Computed values

r2SCAN+SOC predicts that GeRh2 (space group Pnma, no. 62) (remark: doubtful: it includes the strain energy of another functional's geometry) has a formation energy per atom of -0.46 eV/atom.
HSE06 predicts that Co at the Rh position (9-fold site) in Al5Rh2 (space group P6_3/mmc, no. 194) (1 in every 8 substituted) has a substitutional energy of 1.76 eV.
PBEsol predicts that AlGaMg12Zn2 (space group P4/mmm, no. 123) has a density of electronic states g(E) within roughly 0.4 eV on either side of the Fermi level of 0.385 states/eV per atom and a formation energy referenced to the Cmmm phases of Mg6ZnAl and Mg6ZnGa of -0.131 meV/atom.
HSE06 gives Ag2F10MgZn3 (space group Cm, no. 8) a formation energy per atom of -2.35 eV/atom.
PET-OMat-S (machine-learned potential) predicts that SrAl2S4 (space group I422) has an elastic stiffness coefficient c44 of 21.15 GPa, a Hill-averaged Poisson ratio of 0.253, a longitudinal sound speed in the polycrystalline material of 4.934 km/s, a transverse wave speed c_T in a polycrystalline solid of 2.838 km/s and a Debye characteristic temperature from elastic data of 325.1 K.
SevenNet-0 (machine-learned potential) gives Fe3Ge4Mn4Ni (space group Imm2, no. 44) an ω_max(Γ) of the simulation cell of 265.7 cm-1 and a formation energy referenced to the P63/mmc phases of MnFeGe and MnNiGe of -9.155 meV/atom.
PET-OMat-S (machine-learned potential) gives IrLa3Pd2Sn3 (10-10) (space group P-62m, no. 189) (13.1 Å thick film) a specific surface energy of 0.84 J/m2.
HSE03 gives W at the Zr position in C3N3Nb2Zr4 (space group C2/m, no. 12) (1 in every 12 substituted) a density of electronic states g(E) within roughly 0.4 eV on either side of the Fermi level of 0.229 states/eV per atom.
PBEsol predicts that Cl substituting for O (site 2 of 3) in Sr4Fe4O11 (space group Cmmm) (1 in 22) (remark: not the ground state) has a density of electronic states g(E) within roughly 0.4 eV on either side of the Fermi level of 0.414 states/eV per atom, a spin polarization near the Fermi level of -32.15 %, a total magnetization of the cell of 27.56 Bohr magnetons and a highest spin magnetic moment among all atomic sites of 2.825 Bohr magnetons.
HSE06 predicts that a neutral La vacancy in LaPd4Al (space group Cmmm) (36-atom cell, from the pure elements) (remark: doubtful: it includes the strain energy of another functional's geometry) has a formation energy of 4.83 eV.
HSE12s predicts that Fe2Na2OSe2 (100) (space group I4/mmm, no. 139) (4.0 Å thick film) (remark: doubtful) has a computed band gap E_g of 1.79 eV.
LDA gives AlGa4Rh (space group I4/mcm, no. 140) a density of electronic states g(E) within roughly 0.4 eV on either side of the Fermi level of 0.378 states/eV per atom.
PBEsol predicts that RhY3 (space group Pnma, no. 62) has a mean atomic volume of 25.9 Å^3/atom.
PBEsol predicts that Co14FeGe (space group P4/mmm, no. 123) has a density of electronic states g(E) within roughly 0.4 eV on either side of the Fermi level of 1.224 states/eV per atom, a spin polarization near the Fermi level of -49.82 % and a highest spin magnetic moment among all atomic sites of 2.437 Bohr magnetons.
r2SCAN+rVV10 predicts that MnSe4Sn (space group C2/m, no. 12) has a mean atomic volume of 23.8 Å^3/atom.
PET-OMat-S+D3(BJ) (machine-learned potential) gives Rb6Na2Au4Bi3Sb (space group Cm) a Voigt–Reuss–Hill shear modulus of 6.55 GPa, an aggregate Young's modulus Y (VRH) of 17.50 GPa, an ω_max(Γ) of the simulation cell of 166.2 cm-1, a formation energy referenced to the Pm phases of Rb3NaAu2Sb2 and Rb3NaAu2Bi2 of 1.717 meV/atom, a Hill-averaged Poisson ratio of 0.336 and a longitudinal sound speed in the polycrystalline material of 2.055 km/s.